DFT results

PBEsol gives the neutral C_i defect in C2TaZr [C2/m] (32-atom cell) a maximum displacement of a host atom from its unrelaxed position of 0.331 angstrom.
HSE06 predicts that Mo substituting for Al in YAlO3 [Pnma] (1 in 8) (remark: doubtful: differences from other cells or methods may come from unequal k-meshes, smearings or other settings) has a largest atomic spin magnetic moment of 1.808 μ_B.
SevenNet-l3i5 (machine-learned potential) gives a (11-20) slab of Mg2P2Sr [P-3m1] (12.8 Å film) a surface energy σ of 0.77 J m-2.
r²SCAN+D3(BJ) gives the Na_Se defect in beta-GaSe [P63/mmc] (1 in 16) (remark: doubtful) a substitution energy E_sub of 2.19 eV.
PET-MAD-S 1.6 (machine-learned potential) gives In3Te8Y3Zr [R-3m] a bulk modulus of 29 GPa.
PBEsol gives the neutral Va_Ge defect (next to 2 Co, 2 Ge, 2 Ni and 5 Si) in ordered CoNiSi1.5Ge2.5 [Cm] (36-atom cell) a DOS near EF (about ±0.4 eV) of 0.337 states/eV per atom.
BEEF-vdW gives Co8Ge4LiZn3 [I4/mmm] (remark: doubtful: it includes the strain energy of another functional's geometry) a ΔH_mix relative to Co2ZnGe (P4/mmm) and Co2LiGe (P4/mmm) of -25.20 meV per atom.
r²SCAN predicts that a (101) slab of AlHf4P [P4/mcc] (6.1 Å film) has an average distance from each atom to its closest neighbor of 2.656 angstrom, a film thickness measured between the outermost atomic centers of 4.634 angstrom and a smallest interatomic separation of 2.565 angstrom.
PBEsol+DMFT gives the (100) surface of FeSO4 [Pmn21] (8.9 Å film) (remark: not the ground state) a max. long-lived d moment (PM state) of 3.888 μ_B and a maximum equal-time d-shell moment of 3.903 μ_B.
HSE06 gives B2CV6 [R-3] (remark: doubtful: it includes the strain energy of another functional's geometry) a ΔEf of -0.42 eV/atom.
HSE06 predicts that a (010) slab of As3CuGe2 [Imm2] (17.7 Å film) (remark: doubtful) has a work function of 4.69 eV.
HSE06 gives ZrIn7S8 [Cm] (far pair) (remark: doubtful: it includes the strain energy of another functional's geometry) a pair interaction energy E_int (negative values indicate attraction) of -1.725 eV.
HSE06 predicts that the neutral Va_Ta defect in Mo2N4TaW [P-3m1] (32-atom cell, from the pure elements) (remark: doubtful: it includes the strain energy of another functional's geometry) has a formation enthalpy of 1.01 eV.
PBEsol predicts that the Ta_Ti defect (site 2 of 2) in C4Si3Ti [P3m1] (12.5% Ta) has a net spin magnetization integrated over the cell of 0.989 μ_B and a largest atomic spin magnetic moment of 0.096 μ_B.
HSE06 gives the neutral In_Ga defect in CaGa2In2 [I4/mmm] (25-atom cell) a DOS near EF (about ±0.4 eV) of 0.237 states/eV per atom.
As measured, ClTl (Pm-3m) has a smallest direct gap of 3.42 eV. HSE06 gives ClTl [Fm-3m] a calculated minimum direct band gap of 3.328 eV.